Simulation summary

compound; case; theory; new Cu-O bond length in the product [Å]
hydroxylated monoclinic HfO₂(1̄11) with 2.3 terminal and 2.3 bridging OH/nm²; reaction O-H* + Cu(hfac)2 → O-Cu(hfac)* + Hhfac (first ligand exchange), 1.31 nm² cell; r²SCAN+rVV10; 1.83